First-principles data

At the r2SCAN meta-GGA level, AsP3S2Y6 (C2/m) shows a real part of the dielectric constant at a wavelength of 633 nm of 6.1 and an imaginary dielectric function ε2(633 nm) of 3.0.